Relaxed structures from a DFT study of these cases:
- bis(ethylcyclopentadienyl)ruthenium adsorbed on a full inhibitor layer of butanoic acid (bound by nPrCOOH → C4H7O2* + ½ H2; 5.6 per nm²) on bare TiN(100)
- the reaction Ru(EtCp)2 → C14H17Ru* + H* (by C-H scission, on the surface's metal atoms; Ru(EtCp)2 = bis(ethylcyclopentadienyl)ruthenium) at a full inhibitor layer of butanoic acid (bound by nPrCOOH → C4H7O2* + ½ H2; 5.6 per nm²) on bare TiN(100)
- the reaction [C4H7O2]* + Ru(EtCp)2 → EtCp* + [C4H7O2]Ru(EtCp)* (Ru(EtCp)2 = bis(ethylcyclopentadienyl)ruthenium) at a full inhibitor layer of butanoic acid (bound by nPrCOOH → C4H7O2* + ½ H2; 5.6 per nm²) on bare TiN(100)
- bis(ethylcyclopentadienyl)ruthenium adsorbed on a full inhibitor layer of butanoic acid (bound by nPrCOOH → C4H7O2* + ½ H2; 5.6 per nm²), less one molecule per cell, on bare TiN(100)
- the reaction [C4H7O2]* + Ru(EtCp)2 → EtCp* + [C4H7O2]Ru(EtCp)* (Ru(EtCp)2 = bis(ethylcyclopentadienyl)ruthenium) at a full inhibitor layer of butanoic acid (bound by nPrCOOH → C4H7O2* + ½ H2; 5.6 per nm²), less one molecule per cell, on bare TiN(100)

They can include metastable forms and reference structures, such as a clean host or a free molecule. Learned potentials proposed many of the starting structures, and made any amorphous part.

A slab (C36H63N80O18Ti80), relaxed in r2SCAN+rVV10 with the first 80 atoms held:
277
Lattice="13.3585 0 0 0 13.3585 0 0 0 27.5" pbc="T T F"
N 0 0 6
N 6.679 0 6
Ti 4.676 0.668 6
Ti 11.355 0.668 6
N 2.672 1.336 6
N 9.351 1.336 6
Ti 0.668 2.004 6
Ti 7.347 2.004 6
N 5.343 2.672 6
N 12.023 2.672 6
Ti 3.34 3.34 6
Ti 10.019 3.34 6
N 1.336 4.008 6
N 8.015 4.008 6
Ti 6.011 4.676 6
Ti 12.691 4.676 6
N 4.008 5.343 6
N 10.687 5.343 6
Ti 2.004 6.011 6
Ti 8.683 6.011 6
N 0 6.679 6
N 6.679 6.679 6
Ti 4.676 7.347 6
Ti 11.355 7.347 6
N 2.672 8.015 6
N 9.351 8.015 6
Ti 0.668 8.683 6
Ti 7.347 8.683 6
N 5.343 9.351 6
N 12.023 9.351 6
Ti 3.34 10.019 6
Ti 10.019 10.019 6
N 1.336 10.687 6
N 8.015 10.687 6
Ti 6.011 11.355 6
Ti 12.691 11.355 6
N 4.008 12.023 6
N 10.687 12.023 6
Ti 2.004 12.691 6
Ti 8.683 12.691 6
Ti 0 0 8.112
Ti 6.679 0 8.112
N 4.676 0.668 8.112
N 11.355 0.668 8.112
Ti 2.672 1.336 8.112
Ti 9.351 1.336 8.112
N 0.668 2.004 8.112
N 7.347 2.004 8.112
Ti 5.343 2.672 8.112
Ti 12.023 2.672 8.112
N 3.34 3.34 8.112
N 10.019 3.34 8.112
Ti 1.336 4.008 8.112
Ti 8.015 4.008 8.112
N 6.011 4.676 8.112
N 12.691 4.676 8.112
Ti 4.008 5.343 8.112
Ti 10.687 5.343 8.112
N 2.004 6.011 8.112
N 8.683 6.011 8.112
Ti 0 6.679 8.112
Ti 6.679 6.679 8.112
N 4.676 7.347 8.112
N 11.355 7.347 8.112
Ti 2.672 8.015 8.112
Ti 9.351 8.015 8.112
N 0.668 8.683 8.112
N 7.347 8.683 8.112
Ti 5.343 9.351 8.112
Ti 12.023 9.351 8.112
N 3.34 10.019 8.112
N 10.019 10.019 8.112
Ti 1.336 10.687 8.112
Ti 8.015 10.687 8.112
N 6.011 11.355 8.112
N 12.691 11.355 8.112
Ti 4.008 12.023 8.112
Ti 10.687 12.023 8.112
N 2.004 12.691 8.112
N 8.683 12.691 8.112
Ti 4.685 0.681 10.222
Ti 11.361 0.673 10.232
Ti 0.669 2.007 10.235
Ti 7.339 1.994 10.226
Ti 3.336 3.334 10.224
Ti 10.016 3.339 10.22
Ti 6.009 4.669 10.239
Ti 12.699 4.687 10.226
Ti 2.009 6.023 10.23
Ti 8.684 6.007 10.231
Ti 4.687 7.339 10.226
Ti 11.347 7.349 10.227
N 2.676 8.013 10.249
Ti 0.659 8.668 10.216
Ti 7.343 8.679 10.231
Ti 3.354 9.995 10.203
Ti 10.014 10.016 10.238
N 1.334 10.691 10.226
Ti 6.031 11.347 10.218
Ti 12.665 11.36 10.217
N 4.005 12.024 10.226
Ti 1.984 12.724 10.222
Ti 8.693 12.694 10.228
N 13.352 0.004 10.26
N 2.672 1.34 10.257
N 9.35 1.337 10.258
N 5.343 2.673 10.257
N 12.026 2.677 10.254
N 1.338 4.013 10.259
N 8.011 4.003 10.256
N 4.009 5.341 10.26
N 10.689 5.342 10.261
N 6.683 6.673 10.265
N 13.357 6.682 10.257
N 9.347 8.014 10.263
N 5.348 9.346 10.251
N 12.018 9.352 10.255
N 8.021 10.685 10.254
N 10.683 12.025 10.26
N 6.682 13.351 10.263
N 10.02 3.341 12.249
Ti 1.334 10.691 12.194
Ti 3.992 12.026 12.203
N 4.683 0.627 12.296
N 11.346 0.7 12.307
N 7.315 1.977 12.298
N 3.337 3.34 12.253
N 12.721 4.699 12.281
N 8.698 5.976 12.295
N 1.995 6.054 12.296
N 4.691 7.328 12.307
N 11.334 7.338 12.292
N 0.695 8.709 12.292
N 7.334 8.701 12.302
N 3.323 10.049 12.277
N 5.978 11.339 12.284
N 12.707 11.33 12.29
N 8.702 12.706 12.308
Ti 0.002 0.003 12.385
Ti 2.664 1.332 12.374
Ti 9.342 1.348 12.369
N 0.672 2.01 12.363
Ti 5.333 2.643 12.371
Ti 12.03 2.671 12.357
Ti 1.343 4.026 12.37
Ti 8 3.997 12.366
N 6.009 4.666 12.368
Ti 4.015 5.338 12.37
Ti 10.694 5.325 12.372
Ti 0.01 6.72 12.37
Ti 6.686 6.676 12.386
Ti 2.689 8.028 12.355
Ti 9.344 8.015 12.382
Ti 5.334 9.348 12.356
Ti 12.019 9.354 12.365
N 10.019 10.018 12.363
Ti 8.021 10.686 12.361
Ti 10.696 12.032 12.374
N 2.003 12.684 12.361
Ti 6.683 13.325 12.388
O 2.997 1.487 14.387
O 9.172 1.692 14.386
O 5.015 2.473 14.393
O 11.95 3.008 14.361
O 8.169 3.703 14.38
O 1.609 4.288 14.396
O 10.953 5.02 14.414
O 3.64 5.249 14.386
O 7.061 6.798 14.398
O 13.149 7.033 14.413
O 9.083 7.776 14.396
O 2.953 8.284 14.396
O 12.166 9.056 14.39
O 4.964 9.298 14.403
O 7.834 10.949 14.356
O 11.024 12.181 14.391
O 6.748 12.914 14.447
O 13.068 13.119 14.407
H 3.726 11.592 14.667
C 11.62 4.08 14.941
C 2.557 4.926 14.947
C 4.001 1.992 14.97
C 8.699 2.712 14.962
C 8.133 7.158 14.962
C 12.532 7.99 14.968
C 3.88 8.945 14.952
C 7.214 11.858 14.974
C 12.066 12.59 14.975
H 2.44 12.605 15.348
C 3.198 11.86 15.591
H 1.732 10.274 15.658
C 2.598 10.618 16.233
H 3.945 12.323 16.239
H 12.941 4.971 16.258
H 1.647 6.209 16.299
C 3.593 9.449 16.344
H 6.823 9.503 16.349
C 12.11 4.262 16.354
C 2.346 5.364 16.372
H 9.132 6.018 16.38
C 8.339 6.778 16.406
C 12.226 7.875 16.437
C 3.951 2.041 16.477
H 0.057 2.57 16.455
C 8.804 2.792 16.463
H 6.689 5.429 16.499
H 4.098 6.572 16.539
C 7.009 11.634 16.454
C 12.14 12.427 16.472
H 11.258 8.346 16.622
H 11.012 10.613 16.579
H 9.913 0.976 16.681
H 3.23 2.827 16.734
H 5.707 3.228 16.72
H 9.618 3.494 16.678
H 12.15 6.821 16.691
H 8.443 10.062 16.676
H 5.963 11.862 16.68
H 13.124 12.001 16.698
H 3.495 1.112 16.83
H 7.897 3.274 16.835
H 4.52 9.773 16.821
H 10.06 12.05 16.826
H 12.159 0.075 16.906
H 8.198 0.813 16.93
H 5.987 1.511 16.866
H 1.805 4.573 16.9
H 11.339 4.775 16.939
H 8.767 7.639 16.929
H 3.151 8.643 16.931
C 7.393 10.239 16.924
H 11.787 2.243 16.991
C 12.587 2.989 17.033
H 0.931 8.209 16.953
H 7.595 12.388 16.989
C 9.05 1.461 17.144
C 5.289 2.309 17.141
H 4.317 4.951 17.121
C 3.606 5.782 17.109
C 7.102 6.241 17.103
H 6.332 7.02 17.12
C 11.022 11.59 17.07
H 13.267 9.617 17.151
H 2.226 10.863 17.233
C 13.304 8.535 17.299
C 7.161 10.059 18.418
C 12.994 3.232 18.48
H 0.449 3.959 18.55
H 8.162 4.986 18.523
C 7.395 5.767 18.519
C 3.31 6.235 18.531
H 2.594 7.062 18.545
C 9.246 1.597 18.646
C 11.172 11.444 18.577
C 5.163 2.417 18.653
H 7.447 9.058 18.748
H 6.109 10.205 18.681
C 13.129 8.189 18.771
H 12.117 10.96 18.837
H 10.151 2.165 18.876
H 4.474 3.22 18.932
H 13.235 7.113 18.93
H 13.332 2.31 18.959
H 6.502 5.355 18.994
H 4.216 6.57 19.041
H 7.744 10.781 18.998
H 10.364 10.847 19.005
H 9.335 0.62 19.126
H 4.778 1.489 19.085
H 8.405 2.117 19.111
H 6.125 2.629 19.122
H 12.16 3.626 19.066
H 2.875 5.425 19.124
H 7.761 6.583 19.148
H 12.138 8.48 19.127
H 11.164 12.42 19.069
H 0.512 8.694 19.395

A slab (C50H81N80O18RuTi80), relaxed in r2SCAN+rVV10 with the first 80 atoms held:
310
Lattice="13.3585 0 0 0 13.3585 0 0 0 32.5" pbc="T T F"
N 0 0 6
N 6.679 0 6
Ti 4.676 0.668 6
Ti 11.355 0.668 6
N 2.672 1.336 6
N 9.351 1.336 6
Ti 0.668 2.004 6
Ti 7.347 2.004 6
N 5.343 2.672 6
N 12.023 2.672 6
Ti 3.34 3.34 6
Ti 10.019 3.34 6
N 1.336 4.008 6
N 8.015 4.008 6
Ti 6.011 4.676 6
Ti 12.691 4.676 6
N 4.008 5.343 6
N 10.687 5.343 6
Ti 2.004 6.011 6
Ti 8.683 6.011 6
N 0 6.679 6
N 6.679 6.679 6
Ti 4.676 7.347 6
Ti 11.355 7.347 6
N 2.672 8.015 6
N 9.351 8.015 6
Ti 0.668 8.683 6
Ti 7.347 8.683 6
N 5.343 9.351 6
N 12.023 9.351 6
Ti 3.34 10.019 6
Ti 10.019 10.019 6
N 1.336 10.687 6
N 8.015 10.687 6
Ti 6.011 11.355 6
Ti 12.691 11.355 6
N 4.008 12.023 6
N 10.687 12.023 6
Ti 2.004 12.691 6
Ti 8.683 12.691 6
Ti 0 0 8.112
Ti 6.679 0 8.112
N 4.676 0.668 8.112
N 11.355 0.668 8.112
Ti 2.672 1.336 8.112
Ti 9.351 1.336 8.112
N 0.668 2.004 8.112
N 7.347 2.004 8.112
Ti 5.343 2.672 8.112
Ti 12.023 2.672 8.112
N 3.34 3.34 8.112
N 10.019 3.34 8.112
Ti 1.336 4.008 8.112
Ti 8.015 4.008 8.112
N 6.011 4.676 8.112
N 12.691 4.676 8.112
Ti 4.008 5.343 8.112
Ti 10.687 5.343 8.112
N 2.004 6.011 8.112
N 8.683 6.011 8.112
Ti 0 6.679 8.112
Ti 6.679 6.679 8.112
N 4.676 7.347 8.112
N 11.355 7.347 8.112
Ti 2.672 8.015 8.112
Ti 9.351 8.015 8.112
N 0.668 8.683 8.112
N 7.347 8.683 8.112
Ti 5.343 9.351 8.112
Ti 12.023 9.351 8.112
N 3.34 10.019 8.112
N 10.019 10.019 8.112
Ti 1.336 10.687 8.112
Ti 8.015 10.687 8.112
N 6.011 11.355 8.112
N 12.691 11.355 8.112
Ti 4.008 12.023 8.112
Ti 10.687 12.023 8.112
N 2.004 12.691 8.112
N 8.683 12.691 8.112
Ti 4.683 0.683 10.221
Ti 11.365 0.678 10.234
Ti 0.669 2.003 10.244
Ti 7.343 1.995 10.222
Ti 3.333 3.334 10.226
Ti 10.019 3.338 10.223
Ti 6.011 4.671 10.24
Ti 12.7 4.687 10.23
Ti 2.007 6.025 10.233
Ti 8.685 6.006 10.232
Ti 4.686 7.336 10.227
Ti 11.351 7.347 10.228
N 2.676 8.013 10.249
Ti 0.662 8.669 10.217
Ti 7.342 8.676 10.227
N 5.347 9.345 10.246
N 12.019 9.353 10.25
Ti 3.351 9.994 10.2
Ti 10.01 10.012 10.228
N 1.334 10.693 10.227
Ti 6.029 11.346 10.213
Ti 12.67 11.363 10.214
N 4.003 12.025 10.228
N 10.682 12.026 10.241
Ti 1.981 12.728 10.229
Ti 8.688 12.697 10.221
N 13.352 0.005 10.273
N 2.671 1.341 10.268
N 9.351 1.337 10.26
N 5.343 2.675 10.251
N 12.028 2.678 10.26
N 1.337 4.013 10.258
N 8.013 4.003 10.257
N 4.008 5.341 10.263
N 10.69 5.342 10.262
N -0.001 6.683 10.265
N 6.683 6.672 10.267
N 9.348 8.012 10.261
N 8.019 10.685 10.251
N 6.68 13.352 10.259
Ti 1.337 10.694 12.199
Ti 3.992 12.023 12.202
N 4.684 0.627 12.286
N 11.346 0.701 12.308
N 7.321 1.976 12.292
N 3.339 3.34 12.256
N 10.022 3.338 12.256
N 12.722 4.702 12.288
N 8.698 5.977 12.296
N 1.994 6.056 12.305
N 4.691 7.324 12.303
N 11.336 7.342 12.295
N 0.698 8.712 12.296
N 7.334 8.699 12.295
Ti 5.334 9.354 12.349
N 10.013 10.016 12.345
N 3.325 10.051 12.278
N 5.977 11.336 12.278
N 12.706 11.334 12.282
Ti 10.68 12.027 12.334
N 8.694 12.704 12.301
Ti 2.671 1.338 12.395
Ti 9.34 1.347 12.375
N 0.673 2.005 12.375
Ti 5.343 2.658 12.355
Ti 12.03 2.669 12.369
Ti 1.336 4.032 12.366
Ti 8.005 3.994 12.37
N 6.011 4.667 12.369
Ti 4.007 5.341 12.377
Ti 10.697 5.326 12.371
Ti 0.012 6.731 12.39
Ti 6.688 6.671 12.388
Ti 2.688 8.035 12.357
Ti 9.344 8.018 12.377
Ti 12.021 9.363 12.353
Ti 8.017 10.685 12.36
N 2.001 12.688 12.37
Ti 6.682 13.323 12.377
Ti 13.348 13.35 12.411
O 10.942 12.145 14.299
O 3.111 1.424 14.433
O 9.186 1.687 14.416
O 5.111 2.439 14.36
O 11.974 3.024 14.386
O 8.183 3.699 14.376
O 1.623 4.208 14.369
O 10.962 5.028 14.413
O 3.659 5.165 14.407
O 7.068 6.785 14.428
O 9.078 7.791 14.381
O 3.019 8.21 14.388
O 12.16 9.11 14.365
O 5.028 9.223 14.368
O 7.809 10.938 14.363
O 6.705 12.891 14.433
O 13.12 7.081 14.458
O 12.978 13.065 14.48
H 2.475 10.896 14.804
C 11.663 4.112 14.945
C 4.21 1.786 14.958
C 8.748 2.735 14.971
C 2.649 4.654 14.964
C 8.15 7.152 14.965
C 12.459 8.033 14.966
C 4.052 8.665 14.953
C 7.153 11.83 14.967
C 11.939 12.532 14.969
H 3.058 12.555 15.024
C 2.87 11.609 15.535
H 3.818 11.206 15.892
H 6.589 1.242 16.24
H 12.979 5.131 16.164
C 12.205 4.37 16.326
H 9.265 6.047 16.305
H 11.266 6.985 16.303
H 6.814 9.459 16.266
H 10.219 10.882 16.286
H 1.055 12.435 16.299
C 4.472 1.403 16.388
C 8.44 6.766 16.393
C 11.893 7.879 16.356
C 4.169 8.526 16.444
C 6.873 11.591 16.435
H 9.697 12.53 16.387
H 4.292 0.327 16.471
H 0.256 2.767 16.468
C 8.944 2.925 16.454
H 9.671 3.739 16.546
C 2.626 4.527 16.464
H 11.232 8.73 16.538
C 11.813 12.287 16.456
H 6.89 5.312 16.629
H 4.949 7.771 16.6
H 5.807 11.783 16.6
H 6.037 2.82 16.728
H 2.257 3.521 16.683
H 4.721 4.205 16.688
H 2.5 7.231 16.699
H 12.555 11.53 16.731
C 1.863 11.805 16.669
H 10.287 1.292 16.767
H 1.84 5.201 16.825
H 4.588 9.456 16.835
H 8.353 10.083 16.779
C 10.407 11.82 16.813
C 5.864 1.753 16.88
H 8.017 3.334 16.857
H 11.431 4.863 16.925
H 8.863 7.64 16.898
C 7.277 10.204 16.919
H 1.425 10.836 16.926
H 3.696 1.856 17.013
H 4.231 5.829 17.041
H 2.137 8.907 16.964
H 7.392 12.373 17.003
H 12.106 13.195 16.997
H 12.038 2.368 17.088
C 12.783 3.167 17.054
H 8.636 0.947 17.212
C 9.406 1.721 17.248
C 3.938 4.788 17.174
C 7.309 6.151 17.191
C 2.891 8.141 17.154
H 0.252 6.944 17.262
H 6.5 6.878 17.301
C 12.891 7.732 17.499
H 0.11 8.657 17.603
C 2.437 12.423 17.905
H 1.295 0.97 18.086
C 6.073 1.388 18.34
C 10.164 11.665 18.305
C 6.908 9.941 18.374
C 2.063 0.32 18.479
H 5.987 0.31 18.494
C 13.217 3.535 18.468
H 0.635 4.303 18.462
H 8.612 5.002 18.494
H 5.828 9.875 18.517
H 4.028 10.976 18.518
H 9.097 11.661 18.531
C 7.787 5.715 18.57
H 7.055 1.7 18.692
C 9.709 2.094 18.693
C 3.84 4.438 18.651
H 11.58 6.514 18.724
C 3.096 7.961 18.652
H 7.335 8.997 18.721
H 10.575 10.731 18.696
C 3.51 11.905 18.697
H 10.546 2.793 18.751
H 3.565 3.388 18.785
C 12.18 7.424 18.81
H 3.932 7.288 18.858
H 10.612 12.484 18.87
H 5.324 1.86 18.979
H 0.25 2.674 19.015
H 12.38 3.934 19.047
H 7.27 10.731 19.038
H 6.99 5.239 19.145
H 8.15 6.569 19.149
H 2.208 7.536 19.126
H 11.506 8.238 19.092
H 3.305 8.914 19.143
H 8.854 2.579 19.169
H 4.786 4.603 19.171
H 3.076 5.04 19.15
H 9.964 1.218 19.291
H 12.516 11.004 19.298
C 2.893 0.572 19.613
H 12.886 7.282 19.63
C 3.792 12.826 19.75
H 12.063 0.37 19.912
Ru 1.756 12.119 19.98
H 1.039 9.275 20.133
C 13.175 11.147 20.138
H 2.861 1.445 20.247
H 4.562 12.722 20.497
C 0.818 10.233 20.575
C 12.286 0.119 20.953
C 13.202 12.298 20.993
H 10.439 12.388 21.303
H 12.805 0.986 21.372
H 10.341 0.75 21.7
C 1.471 10.805 21.709
C 10.989 13.23 21.726
C 0.866 12.069 21.969
H 2.271 10.353 22.274
H 1.132 12.749 22.764
H 11.202 12.996 22.771
